Within r²SCAN, InZn5Sr2 (Cmcm, orthorhombic) is found to have a cell volume per atom of 22.6 Å^3/atom.

C14H13ClN2PdS (P-1, triclinic) was studied in r2SCAN+rVV10, where its 2p orbital population per N atom (occupied states) equals 3.2, its occupied N 2p band centre relative to the VBM equals -5.22 eV, its 1s orbital population per H atom (occupied states) equals 0.7, its occupied H 1s band centre relative to the VBM equals -5.73 eV, its 4d orbital population per Pd atom (occupied states) equals 8.8 and its occupied Pd 4d band centre relative to the VBM equals -1.90 eV.

IrNa2KBr6 (R3, rhombohedral) was studied in r2SCAN+rVV10, where its hull distance equals 75 meV/atom, its atomization energy per atom equals 3.16 eV per atom, its mass per unit volume equals 4.31 g/cm3 and its E_form (SOC) equals -1.194 eV per atom.

Within r²SCAN, PdRuAs6 (C2/m, monoclinic) is found to have a DOS at EF of 0.026 per eV per atom.

GaPt2MgBa (I-4m2, tetragonal) was studied in r²SCAN, where its electric field gradient (EFG) Vzz at barium nuclei equals 7.18 ×10²¹ V/m², its electric field gradient asymmetry η at the barium nucleus equals 0.00, its Ba quadrupolar coupling constant CQ (absolute value) equals 41.0 MHz, its highest Ba NQR frequency equals 20.5 MHz, its electric field gradient (EFG) Vzz at magnesium nuclei equals 0.60 ×10²¹ V/m² and its electric field gradient asymmetry η at the magnesium nucleus equals 0.00.

C12H11Br2NO4 (P-1, triclinic) was studied in r2SCAN+rVV10 shifted to the HSE06 gap, where its refractive index in the long-wavelength limit equals 1.74, its electronic dielectric constant equals 3.03, its refractive index at a wavelength of 589 nm equals 1.78, its optical birefringence (λ → ∞) equals 0.279, its birefringence Δn at 589 nm equals 0.312 and its Abbe value equals 26.

PtPdLa4I2 (P2/m, monoclinic) was studied in r2SCAN+rVV10, where its Fermi-level DOS including spin-orbit effects equals 0.92 per eV per atom.

GaScSi (C2/m, monoclinic) was studied in r²SCAN, where its DOS at EF equals 0.28 per eV per atom.